DFT results

| Compound | Symmetry | System | Method | Remark | Result |
|---|---|---|---|---|---|
| TaNiP | Pnma, No. 62 | - | HSE06 | - | electronic DOS in a window of about ±0.4 eV centered on the Fermi energy 0.193 states/eV per atom |
| CaMgSi2P4 | I-4, No. 82 | (100) face, slab thickness = 9.5 Å | optB88-vdW | - | conduction band minimum below the vacuum level 4.89 eV |
| InAl3As2Sb2 | P3m1, No. 156 | (11-20) face, slab thickness = 8.5 Å | PBEsol | - | ionisation energy 5.01 eV |
| Ni3AgSn3 | Cm, No. 8 | (010) face, slab thickness = 8.2 Å | HISS | doubtful: it includes the strain energy of another functional's geometry | surface energy 1.10 J m⁻² |
| Sc2O2ClBr | Pmm2, No. 25 | 2D sheet, layer count 2 | HISS | doubtful | conduction band minimum below the vacuum level 3.21 eV |
| MgScZr2C | P4/mmm, No. 123 | - | r2SCAN | - | unit-cell parameter a 4.607 angstrom; lattice parameter c 4.574 angstrom |
| Sc4In3N7 | Imm2, No. 44 | neutral V_N (site 1 of 7), 28-site supercell | PBEsol | - | calculated maximum bandgap in the neighbourhood of the Fermi energy 0.507 eV; calculated ε(lowest unoccupied) − ε(highest occupied) 0.000 eV |
| Al6Ge5 | R-3c | bismuth substituting for aluminum, 4.17% Bi doping | optB86b-vdW | - | calculated ε(lowest unoccupied) − ε(highest occupied) 0.000 eV |
| Fe | - | (0001) film, about 8 Å thick, with Ag for the outermost Fe | r2SCAN | doubtful | E_vac − E_F 4.68 eV |
| PdAgZn2 | P4/mmm, No. 123 | Au_Pd, 1 out of 8 | SevenNet-l3i5 (machine-learned potential) | - | energy of substitution 0.76 eV |
| RbAuSe | Cmcm | (100) surface, 10.1 Å film | HSE06 | - | calculated energy band gap 2.50 eV |
| BaCa2La3Ge3Sn3 | C2, No. 5 | - | r2SCAN+D3(BJ) | - | electronic DOS in a window of about ±0.4 eV centered on the Fermi energy 0.615 states/eV per atom; ΔE_mix vs. Amm2 CaLaGeSn and Amm2 BaLaGeSn 13.73 meV/atom |